Simulation summary

[DFT (r2SCAN)] Ba8ZnGe2 (space group C2/m, no. 12): electronic DOS at the Fermi energy = 0.36 per eV per atom
[DFT (r2SCAN)] TiCu2Zn (space group Fm-3m, no. 225): electronic DOS at the Fermi energy = 0.39 per eV per atom
[DFT (r2SCAN)] LiAu2Zn2 (space group C2/m, no. 12): electronic DOS at the Fermi energy = 0.25 per eV per atom
[DFT (r2SCAN)] ZrTa3Ni2 (space group Fmm2): electronic DOS at the Fermi energy = 0.99 per eV per atom
[DFT (r2SCAN)] ZrTa6Sn6 (space group P6/mmm, no. 191): electronic DOS at the Fermi energy = 0.39 per eV per atom
[DFT (r2SCAN)] La2Pt3CuSi4 (space group P-4m2, no. 115): electronic DOS at the Fermi energy = 0.40 per eV per atom
[DFT (r2SCAN)] HfNi9Al2 (space group P4/mmm): electronic DOS at the Fermi energy = 0.59 per eV per atom
[DFT (r2SCAN)] Cr6NiRh5 (space group Immm, no. 71): electronic DOS at the Fermi energy = 1.04 per eV per atom